Simulation summary

r2SCAN run on Zn atom dissolved interstitially in amorphous In2O3, charge +2, mean over cells' lowest sites (remark: a learned potential made the glass) finished: Bader charge of Zn = 1.25 e, net spin moment = 0 μB
r2SCAN run on zirconium mononitride [Fm-3m, no. 225], Zn_i diffusion finished: Bader charge of Zn (at the transition state) = 0.51 e, magnetic moment of Zn (at the transition state) = 0.0 μB, relaxation volume (at the transition state) = 20.2 Å³, shortest Zn-N distance (at the transition state) = 1.83 Å, shortest Zn-Zr distance (at the transition state) = 2.25 Å
r2SCAN run on wurtzite zinc(II) oxide, Y atom occupying a Zn lattice site, charge +1, atom: Zn with 4 O at 1.94 to 2.01 Å, 3.2 Å from the defect finished: Bader charge of Zn (ground state) = 1.27 e, change in the Bader charge of Zn (from the perfect crystal) = 0.00 e
r2SCAN run on Zn atom dissolved interstitially in amorphous WN, relaxed from the largest voids, mean over sites (remark: a learned potential made the glass) finished: Bader charge of Zn (at rest) = 0.70 e, Bader volume of Zn (at rest) = 11.0 Å³, magnetic moment of Zn (at rest) = 0.0 μB, distance from Zn to its nearest atom (at rest) = 2.04 Å
r²SCAN+rVV10 run on Zn adatom on a free-standing GaS monolayer containing a single top-layer S vacancy, where it lands from above finished: Bader charge of Zn = 0.02 e, Hirshfeld moment of Zn = 0.00 μB, net spin moment = 0 μB, shortest Zn-Ga distance = 3.74 Å
r2SCAN run on indium gallium zinc oxide [P2/m, no. 10], W atom occupying an In lattice site next to the O self-interstitial, Ga and Zn ordered in rows, charge +1, on the In site with 6 O at 2.17 to 2.23 Å finished: Bader charge of Zn (one atom 3.1 Å from the defect's centre) = 1.35 e, Bader charge of O (one atom 3.3 Å from the defect's centre) = -1.29 e, Bader charge of O (mean over 4 atoms 3.6 Å from the defect's centre) = -1.30 e, Bader charge of Ga (one atom 3.9 Å from the defect's centre) = 1.94 e, Bader charge of O (one atom 5.4 Å from the defect's centre) = -1.30 e
r2SCAN run on an extra Zn atom in porous organosilicate glass (SiCOH) with two methyl groups to three Si, charge +1, mean over cells' lowest sites (remark: the glass is a bond-switching model) finished: Bader charge of Zn = 0.79 e, net spin moment = 1 μB
r2SCAN run on an extra Zn atom in organosilicate glass (SiCOH) with CH2 as a quarter of its bridges, charge 0, mean over cells (remark: the glass is a bond-switching model) finished: Bader charge of Zn (at the start of migration) = 0.86 e, net spin moment (at the start of migration) = 0 μB, distance from Zn to its nearest atom (at the start of migration) = 1.51 Å, strain energy of the glass (at the start of migration) = 4.81 eV
r²SCAN on r²SCAN+rVV10 geometries run on adsorbate-free W (110) facet, Zn atom (in C2H5Zn; bonded to C, and to 3 W of the surface) of reacted ZnEt2 (split into C2H5Zn (on W) and C2H5 (on W)), coverage 0.88 per nm² (remark: other products may be lower) finished: Bader charge of Zn (ground state) = 0.25 e, Bader charge of Zn (with the core hole, counting its charge) = 0.45 e, adsorbate's gain of Bader electrons with the core hole (which overstates the charge transfer) = 0.85
r²SCAN+rVV10 run on one zinc atom on an unsupported 1H-MoS2 monolayer with two neighbouring sulfur vacancies on the upper side, where it lands from below finished: Bader charge of Zn = 0.13 e, Hirshfeld moment of Zn = 0.00 μB, net spin moment = 0 μB, shortest Zn-S distance = 3.14 Å
r²SCAN+rVV10 run on Zn adatom on free-standing 1H-WS2 monolayer with a WS_6 vacancy, one W removed with all six nearest S, where it lands finished: Bader charge of Zn = 0.05 e, Hirshfeld moment of Zn = 0.03 μB, net spin moment = 2 μB, shortest Zn-W distance = 2.99 Å
r²SCAN on r²SCAN+rVV10 geometries run on bare Ru(0001), Zn atom (bonded to 3 Ru of the surface) of the adsorbed product of the step ZnEt* → Zn* + Et* (earlier: ZnEt2 dissociates at its bond to Et), coverage 0.99 per nm² (remark: the product may have lower forms) finished: Bader charge of Zn (ground state) = 0.17 e, Bader charge of Zn (with the core hole, counting its charge) = 0.32 e, adsorbate's gain of Bader electrons with the core hole (which overstates the charge transfer) = 0.85
r2SCAN run on titanium disilicide [Fddd, no. 70], Zn_i diffusion, axes a < b < c finished: Bader charge of Zn (in the lowest state) = -0.87 e, magnetic moment of Zn (in the lowest state) = 0.0 μB, relaxation volume (in the lowest state) = 19.9 Å³, shortest Zn-Si distance (in the lowest state) = 2.18 Å, shortest Zn-Ti distance (in the lowest state) = 2.59 Å
r²SCAN on r²SCAN+rVV10 geometries run on bare RuAl(110), Zn atom (in C2H5Zn; bonded to C, and to 2 Ru of the surface) of reacted ZnEt2 (split into C2H5Zn (on Ru) and C2H5 (on Ru)), coverage 1.00 per nm² (remark: other products may be lower) finished: Bader charge of Zn (ground state) = 0.39 e, Bader charge of Zn (with the core hole, counting its charge) = 0.67 e, adsorbate's gain of Bader electrons with the core hole (which overstates the charge transfer) = 0.79
r2SCAN run on extra Zn atom in amorphous sp²-bonded BN, charge +1, mean over cells' lowest sites (remark: the glass is a bond-switching model) finished: Bader charge of Zn = 0.87 e, net spin moment = 1 μB
r2SCAN run on an extra Zn atom in amorphous LaAlO3, charge 0, mean over cells' lowest sites (remark: a learned potential made the glass) finished: Bader charge of Zn = 0.17 e, net spin moment = 0 μB